Relaxed structures from a DFT study of interstitial Li at the 90° Shockley partial in Si (Fd-3m)

They can include metastable forms and reference structures, such as a clean host or a free molecule. Learned potentials proposed many of the starting structures, and made any amorphous part.

The defect in the dipole's cell (LiSi576, charge +1), relaxed in r2SCAN:
577
Lattice="18.8602 -18.9094 0.0129 21.0645 18.9094 -0.0214 0 0 15.3992" pbc="T T T"
Si 19.644 -16.15 0.019
Si 21.831 -15.348 0.019
Si 15.075 -12.994 0.015
Si 21.739 -12.99 0.014
Si 17.296 -12.201 0.016
Si 23.924 -12.161 0.012
Si 10.55 -9.859 0.016
Si 17.262 -9.836 0.013
Si 23.899 -9.82 0.009
Si 19.487 -9.053 0.011
Si 19.515 -6.694 0.012
Si 26.127 -6.7 0.001
Si 8.26 -5.883 0.01
Si 15.07 -5.896 0.005
Si 21.743 -5.908 0.009
Si 28.341 -5.938 0.023
Si 21.838 -3.55 0.009
Si 28.388 -3.592 0.033
Si 15.166 -3.53 0.004
Si 3.682 -2.757 0.02
Si 17.439 -2.756 0.005
Si 24.075 -2.774 0.002
Si 17.733 -0.407 0.013
Si 1.085 0.397 0.03
Si 19.971 0.399 -0.005
Si 20.254 2.748 0.006
Si 34.03 2.707 0.018
Si 7.34 2.791 0.001
Si 13.742 2.895 0.016
Si 22.503 3.547 0.006
Si 29.334 3.484 0.049
Si 15.951 3.605 0.007
Si 36.238 3.552 0.005
Si 16.014 5.941 0.01
Si 22.613 5.905 0.004
Si 29.359 5.873 0.017
Si 31.619 6.649 -0.001
Si 18.224 6.71 0.003
Si 24.856 6.681 0.006
Si 24.891 9.048 0.003
Si 11.644 9.062 -0.009
Si 18.248 9.056 0.005
Si 13.849 9.823 0.025
Si 20.455 9.849 -0.001
Si 27.126 9.831 0.014
Si 20.423 12.204 -0.003
Si 27.103 12.206 0.001
Si 16.024 12.935 -0.01
Si 22.632 12.995 -0.005
Si 22.539 15.353 -0.007
Si 18.112 16.131 -0.01
Si 3.351 -0.398 0.081
Si 7.63 0.428 0.071
Si 13.829 12.156 0.058
Si 30.605 -2.871 0.154
Si 13.347 0.613 0.263
Si 31.186 -0.642 0.666
Si 11.134 0.617 1.255
Si 33.378 -0.607 1.672
Si 11.719 -3.423 1.806
Si 10.578 2.868 1.76
Si 16.331 -16.145 1.944
Si 18.53 -15.343 1.945
Si 18.425 -12.987 1.939
Si 25.024 -12.959 1.923
Si 13.901 -12.254 1.938
Si 20.633 -12.197 1.937
Si 13.893 -9.861 1.93
Si 20.598 -9.841 1.933
Si 27.187 -9.82 1.907
Si 16.133 -9.062 1.939
Si 29.405 -9.098 1.927
Si 9.432 -9.039 1.944
Si 22.806 -9.043 1.935
Si 29.402 -6.778 1.934
Si 16.165 -6.686 1.941
Si 22.832 -6.693 1.933
Si 9.435 -6.635 1.93
Si 18.412 -5.909 1.938
Si 25.049 -5.913 1.926
Si 11.687 -5.823 1.869
Si 25.137 -3.561 1.931
Si 4.835 -3.534 1.949
Si 18.513 -3.545 1.941
Si 33.756 -2.903 1.931
Si 20.763 -2.754 1.933
Si 14.056 -2.701 1.909
Si 21.03 -0.402 1.917
Si 27.604 -0.434 1.887
Si 23.297 0.396 1.88
Si 37.718 0.404 1.918
Si 23.61 2.743 1.92
Si 4.077 2.76 1.934
Si 16.964 2.756 1.937
Si 32.745 3.388 1.929
Si 19.19 3.547 1.934
Si 25.903 3.497 1.93
Si 6.228 3.608 1.905
Si 12.711 3.73 1.921
Si 32.724 5.804 1.922
Si 19.294 5.902 1.929
Si 25.983 5.873 1.921
Si 12.734 6.037 1.931
Si 14.949 6.739 1.935
Si 21.518 6.699 1.929
Si 8.342 6.767 1.862
Si 28.266 9.035 1.938
Si 14.954 9.066 1.946
Si 21.554 9.058 1.927
Si 17.153 9.846 1.93
Si 23.779 9.847 1.926
Si 17.12 12.188 1.929
Si 23.756 12.212 1.924
Si 19.312 12.987 1.923
Si 25.979 13.009 1.926
Si 19.216 15.337 1.916
Si 21.401 16.142 1.917
Si 21.088 18.501 1.928
Si 31.595 -6.017 2.022
Si 27.357 -2.794 1.956
Si 7.058 -2.706 1.956
Si 14.527 -0.372 2.01
Si 4.481 0.414 2.001
Si 16.744 0.402 1.962
Si 30.393 2.647 2.031
Si 28.244 6.636 1.967
Si 31.581 -3.692 2.093
Si 6.794 -0.339 2.107
Si 29.837 0.318 2.343
Si 11.233 -0.341 3.462
Si 34.264 0.342 3.692
Si 9.468 3.683 3.695
Si 26.089 -9.072 3.839
Si 12.777 -9.031 3.847
Si 12.792 -6.631 3.825
Si 24.072 -2.762 3.85
Si 10.659 -2.648 3.754
Si 24.293 -0.408 3.825
Si 36.575 -0.419 3.787
Si 1.107 0.405 3.848
Si 26.511 0.376 3.779
Si 33.991 2.706 3.832
Si 13.684 2.783 3.828
Si 22.517 3.543 3.848
Si 36.215 3.534 3.836
Si 22.625 5.906 3.848
Si 9.45 6.008 3.764
Si 24.872 6.685 3.846
Si 24.909 9.061 3.845
Si 20.415 12.194 3.849
Si 27.147 12.254 3.847
Si 22.621 12.985 3.846
Si 22.521 15.341 3.841
Si 18.113 16.144 3.839
Si 19.65 -16.146 3.87
Si 21.835 -15.342 3.871
Si 15.067 -13.01 3.859
Si 21.735 -12.992 3.863
Si 17.291 -12.213 3.861
Si 23.927 -12.195 3.858
Si 10.548 -9.87 3.863
Si 23.89 -9.852 3.856
Si 17.263 -9.848 3.859
Si 19.488 -9.061 3.858
Si 19.519 -6.701 3.857
Si 26.091 -6.744 3.851
Si 28.306 -6.044 3.854
Si 15.053 -5.87 3.864
Si 21.744 -5.907 3.856
Si 8.323 -5.803 3.864
Si 28.329 -3.736 3.866
Si 21.845 -3.552 3.852
Si 34.822 -3.614 3.884
Si 15.125 -3.493 3.87
Si 8.311 -3.388 3.854
Si 3.657 -2.767 3.865
Si 17.418 -2.743 3.867
Si 3.338 -0.406 3.871
Si 17.717 -0.394 3.923
Si 13.429 0.426 3.901
Si 19.987 0.397 3.876
Si 20.267 2.748 3.855
Si 26.983 2.701 3.882
Si 7.295 2.893 3.857
Si 15.9 3.554 3.858
Si 29.359 5.82 3.914
Si 15.991 5.906 3.86
Si 31.61 6.635 3.855
Si 18.206 6.688 3.853
Si 11.642 6.773 3.852
Si 18.237 9.038 3.851
Si 11.638 9.092 3.86
Si 13.856 9.814 3.879
Si 20.445 9.838 3.852
Si 27.149 9.861 3.856
Si 13.843 12.137 3.912
Si 16.021 12.953 3.863
Si 30.466 -2.882 4.027
Si 29.319 3.419 3.98
Si 7.704 0.603 4.124
Si 29.904 -0.639 4.553
Si 9.907 0.608 5.124
Si 27.685 -0.62 5.525
Si 10.445 2.852 5.628
Si 11.709 -3.434 5.739
Si 33.417 -0.435 5.718
Si 37.702 0.396 5.707
Si 8.356 6.748 5.714
Si 21.107 18.509 5.743
Si 16.303 -16.155 5.787
Si 18.51 -15.356 5.792
Si 18.414 -12.998 5.79
Si 25.023 -12.944 5.796
Si 13.943 -12.205 5.783
Si 20.623 -12.208 5.789
Si 20.587 -9.853 5.786
Si 13.916 -9.83 5.77
Si 27.193 -9.829 5.76
Si 22.795 -9.061 5.78
Si 29.399 -9.066 5.794
Si 9.43 -9.047 5.789
Si 16.151 -9.047 5.781
Si 16.18 -6.681 5.778
Si 22.814 -6.715 5.782
Si 29.396 -6.744 5.803
Si 9.434 -6.645 5.785
Si 31.601 -6.005 5.845
Si 18.424 -5.906 5.781
Si 25.025 -5.947 5.776
Si 11.681 -5.831 5.763
Si 4.82 -3.552 5.78
Si 25.085 -3.612 5.779
Si 18.53 -3.547 5.779
Si 27.294 -2.902 5.77
Si 20.78 -2.752 5.78
Si 33.706 -2.797 5.786
Si 7.028 -2.709 5.771
Si 14.016 -2.695 5.818
Si 21.062 -0.403 5.79
Si 4.32 0.408 5.822
Si 16.585 0.408 5.846
Si 23.301 0.404 5.773
Si 16.952 2.75 5.785
Si 4.08 2.772 5.783
Si 23.597 2.753 5.781
Si 19.186 3.54 5.777
Si 25.869 3.53 5.784
Si 32.861 3.51 5.787
Si 6.237 3.63 5.801
Si 12.657 3.584 5.754
Si 12.702 5.93 5.763
Si 19.293 5.899 5.777
Si 25.971 5.895 5.779
Si 32.786 5.883 5.775
Si 14.914 6.696 5.785
Si 21.52 6.689 5.774
Si 28.228 6.663 5.808
Si 14.937 9.035 5.8
Si 21.555 9.049 5.773
Si 28.259 9.049 5.785
Si 17.144 9.815 5.777
Si 23.78 9.834 5.772
Si 17.122 12.157 5.774
Si 23.752 12.199 5.768
Si 19.307 12.986 5.772
Si 25.972 12.993 5.77
Si 19.218 15.343 5.767
Si 21.406 16.146 5.767
Si 31.582 -3.683 5.901
Si 6.528 -0.374 5.883
Si 14.263 -0.334 5.947
Si 30.638 2.678 5.887
Si 31.236 0.373 6.178
Si 9.814 -0.373 7.309
Si 26.77 0.334 7.541
Si 10.408 -2.681 7.596
Si 24.449 -0.412 7.64
Si 34.521 0.371 7.604
Si 9.464 3.676 7.587
Si 9.441 5.999 7.641
Si 19.643 -16.15 7.718
Si 21.83 -15.348 7.719
Si 15.074 -12.995 7.714
Si 21.739 -12.991 7.713
Si 17.295 -12.201 7.716
Si 23.923 -12.162 7.712
Si 10.55 -9.863 7.716
Si 17.262 -9.836 7.712
Si 23.898 -9.82 7.708
Si 12.786 -9.051 7.697
Si 19.488 -9.052 7.711
Si 26.106 -9.04 7.686
Si 12.814 -6.666 7.674
Si 19.518 -6.692 7.711
Si 26.126 -6.7 7.701
Si 8.26 -5.883 7.709
Si 15.07 -5.896 7.705
Si 21.746 -5.903 7.708
Si 28.338 -5.934 7.723
Si 28.383 -3.589 7.732
Si 34.811 -3.636 7.685
Si 8.185 -3.51 7.698
Si 15.167 -3.53 7.704
Si 21.849 -3.544 7.709
Si 3.682 -2.757 7.719
Si 17.441 -2.756 7.704
Si 24.084 -2.754 7.701
Si 17.737 -0.407 7.712
Si 36.729 -0.412 7.663
Si 1.085 0.397 7.729
Si 19.976 0.398 7.694
Si 20.257 2.748 7.705
Si 27.024 2.693 7.667
Si 34.02 2.706 7.714
Si 7.34 2.791 7.701
Si 13.742 2.895 7.716
Si 29.331 3.433 7.742
Si 22.506 3.545 7.705
Si 15.951 3.606 7.707
Si 36.229 3.55 7.704
Si 29.364 5.83 7.719
Si 16.014 5.941 7.709
Si 22.615 5.903 7.703
Si 31.61 6.645 7.698
Si 11.645 6.741 7.683
Si 18.224 6.711 7.703
Si 24.859 6.679 7.706
Si 24.892 9.046 7.702
Si 11.643 9.063 7.691
Si 18.248 9.056 7.705
Si 13.848 9.824 7.726
Si 20.455 9.849 7.698
Si 27.128 9.828 7.712
Si 20.423 12.204 7.696
Si 27.104 12.204 7.7
Si 16.021 12.939 7.689
Si 22.632 12.994 7.694
Si 22.539 15.353 7.692
Si 18.107 16.133 7.69
Si 3.351 -0.398 7.78
Si 7.63 0.428 7.771
Si 13.827 12.157 7.759
Si 30.596 -2.855 7.857
Si 13.347 0.613 7.963
Si 31.137 -0.613 8.363
Si 11.134 0.617 8.954
Si 33.342 -0.609 9.36
Si 11.719 -3.424 9.505
Si 10.578 2.868 9.46
Si 16.327 -16.146 9.641
Si 18.528 -15.344 9.644
Si 18.425 -12.988 9.638
Si 25.024 -12.959 9.622
Si 13.899 -12.254 9.637
Si 20.632 -12.197 9.636
Si 13.894 -9.861 9.629
Si 20.597 -9.842 9.633
Si 27.186 -9.82 9.607
Si 16.133 -9.062 9.639
Si 29.404 -9.096 9.627
Si 9.431 -9.04 9.642
Si 22.805 -9.043 9.634
Si 29.4 -6.776 9.633
Si 16.166 -6.686 9.641
Si 22.833 -6.693 9.632
Si 9.436 -6.636 9.629
Si 18.413 -5.908 9.637
Si 25.048 -5.911 9.626
Si 11.687 -5.823 9.568
Si 25.137 -3.56 9.627
Si 4.835 -3.535 9.648
Si 18.516 -3.544 9.64
Si 33.75 -2.898 9.628
Si 20.767 -2.752 9.63
Si 14.056 -2.701 9.607
Si 21.042 -0.401 9.613
Si 27.61 -0.431 9.584
Si 23.314 0.391 9.562
Si 37.715 0.404 9.612
Si 23.617 2.74 9.617
Si 4.077 2.76 9.633
Si 16.964 2.756 9.636
Si 32.736 3.388 9.629
Si 19.19 3.547 9.632
Si 25.909 3.493 9.611
Si 6.227 3.608 9.605
Si 12.711 3.731 9.621
Si 32.723 5.802 9.619
Si 19.295 5.902 9.628
Si 25.987 5.87 9.619
Si 12.734 6.038 9.63
Si 14.949 6.739 9.634
Si 21.519 6.698 9.627
Si 8.342 6.767 9.562
Si 28.267 9.031 9.636
Si 14.954 9.066 9.645
Si 21.555 9.058 9.626
Si 17.153 9.846 9.629
Si 23.779 9.846 9.624
Si 17.12 12.189 9.626
Si 23.756 12.211 9.623
Si 19.311 12.987 9.622
Si 25.979 13.008 9.625
Si 19.215 15.337 9.613
Si 21.4 16.142 9.615
Si 21.086 18.501 9.625
Si 31.592 -6.013 9.722
Si 27.353 -2.788 9.657
Si 7.058 -2.706 9.656
Si 14.527 -0.372 9.708
Si 4.481 0.414 9.7
Si 16.744 0.402 9.659
Si 30.388 2.647 9.726
Si 28.249 6.631 9.655
Si 31.576 -3.688 9.788
Si 6.793 -0.339 9.807
Si 29.805 0.343 10.017
Si 11.233 -0.341 11.161
Si 34.265 0.338 11.368
Si 9.468 3.684 11.395
Si 26.089 -9.071 11.539
Si 12.777 -9.031 11.546
Si 26.091 -6.743 11.55
Si 12.792 -6.631 11.524
Si 24.071 -2.761 11.546
Si 10.659 -2.648 11.453
Si 24.289 -0.408 11.521
Si 36.576 -0.419 11.482
Si 1.107 0.405 11.545
Si 26.504 0.378 11.469
Si 33.992 2.703 11.524
Si 13.684 2.783 11.527
Si 22.518 3.542 11.541
Si 36.216 3.533 11.536
Si 22.625 5.906 11.546
Si 9.45 6.008 11.464
Si 24.871 6.685 11.54
Si 18.237 9.038 11.55
Si 24.909 9.061 11.544
Si 20.415 12.194 11.547
Si 27.147 12.254 11.545
Si 22.621 12.985 11.545
Si 22.521 15.341 11.54
Si 18.114 16.143 11.537
Si 19.65 -16.146 11.568
Si 21.835 -15.342 11.57
Si 15.067 -13.01 11.557
Si 21.735 -12.992 11.562
Si 17.291 -12.213 11.561
Si 23.927 -12.194 11.557
Si 10.548 -9.869 11.562
Si 23.89 -9.852 11.555
Si 17.263 -9.849 11.558
Si 19.488 -9.061 11.558
Si 19.519 -6.701 11.556
Si 28.306 -6.042 11.555
Si 15.053 -5.87 11.563
Si 21.744 -5.907 11.555
Si 8.323 -5.803 11.563
Si 28.327 -3.733 11.564
Si 21.844 -3.552 11.551
Si 34.824 -3.616 11.575
Si 15.125 -3.493 11.569
Si 8.311 -3.388 11.553
Si 3.657 -2.767 11.563
Si 17.418 -2.743 11.565
Si 3.338 -0.406 11.57
Si 17.717 -0.394 11.62
Si 13.429 0.426 11.6
Si 19.987 0.397 11.568
Si 20.267 2.748 11.554
Si 26.983 2.702 11.572
Si 7.295 2.893 11.556
Si 15.9 3.554 11.556
Si 29.357 5.827 11.61
Si 15.991 5.906 11.559
Si 31.61 6.636 11.551
Si 18.206 6.688 11.552
Si 11.642 6.773 11.552
Si 11.638 9.092 11.558
Si 13.856 9.814 11.577
Si 20.445 9.838 11.551
Si 27.148 9.862 11.551
Si 13.843 12.136 11.608
Si 16.022 12.951 11.561
Si 30.461 -2.875 11.725
Si 29.319 3.428 11.668
Si 7.704 0.603 11.823
Si 29.911 -0.62 12.225
Si 9.907 0.608 12.823
Si 27.672 -0.619 13.217
Si 10.445 2.852 13.327
Si 11.709 -3.434 13.438
Si 33.47 -0.448 13.413
Si 37.704 0.396 13.402
Si 8.357 6.748 13.414
Si 21.109 18.509 13.442
Si 16.305 -16.155 13.485
Si 18.513 -15.356 13.492
Si 18.415 -12.997 13.489
Si 25.023 -12.944 13.496
Si 13.944 -12.207 13.482
Si 20.624 -12.208 13.488
Si 20.587 -9.852 13.486
Si 13.915 -9.83 13.469
Si 27.194 -9.829 13.459
Si 22.795 -9.061 13.48
Si 29.4 -9.067 13.494
Si 9.43 -9.045 13.487
Si 16.151 -9.048 13.481
Si 16.178 -6.681 13.477
Si 22.814 -6.714 13.481
Si 29.398 -6.745 13.501
Si 9.434 -6.644 13.485
Si 31.604 -6.007 13.542
Si 18.423 -5.907 13.48
Si 25.026 -5.946 13.475
Si 11.681 -5.831 13.462
Si 4.82 -3.551 13.48
Si 25.085 -3.61 13.476
Si 18.527 -3.548 13.478
Si 27.297 -2.904 13.474
Si 20.776 -2.754 13.477
Si 33.714 -2.812 13.483
Si 7.028 -2.709 13.47
Si 14.016 -2.695 13.517
Si 21.049 -0.403 13.487
Si 4.32 0.408 13.521
Si 16.585 0.408 13.544
Si 23.283 0.409 13.458
Si 16.951 2.75 13.484
Si 4.081 2.772 13.482
Si 23.59 2.756 13.479
Si 19.186 3.54 13.475
Si 25.863 3.533 13.468
Si 32.877 3.508 13.49
Si 6.237 3.63 13.5
Si 12.657 3.584 13.454
Si 12.702 5.929 13.462
Si 19.293 5.899 13.476
Si 25.966 5.899 13.478
Si 32.786 5.883 13.472
Si 14.914 6.695 13.484
Si 21.52 6.689 13.472
Si 28.221 6.673 13.497
Si 14.937 9.034 13.499
Si 21.554 9.049 13.473
Si 28.257 9.058 13.484
Si 17.145 9.814 13.476
Si 23.779 9.835 13.471
Si 17.123 12.156 13.472
Si 23.751 12.199 13.468
Si 19.308 12.986 13.471
Si 25.972 12.994 13.469
Si 19.22 15.343 13.465
Si 21.407 16.146 13.466
Si 31.584 -3.685 13.591
Si 6.528 -0.374 13.583
Si 14.263 -0.334 13.646
Si 30.644 2.693 13.573
Si 31.292 0.36 13.833
Si 9.814 -0.373 15.008
Si 26.675 0.322 15.249
Li 29.147 0.875 15.214
Si 10.408 -2.681 15.296
Si 24.378 -0.429 15.343
Si 34.54 0.376 15.308
Si 9.464 3.676 15.287
Si 9.441 5.998 15.341
Si 12.787 -9.051 15.397
Si 26.107 -9.04 15.385
Si 12.814 -6.665 15.374
Si 34.817 -3.64 15.387
Si 8.185 -3.509 15.398
Si 36.744 -0.413 15.364
Si 26.993 2.707 15.368
Si 11.646 6.74 15.382
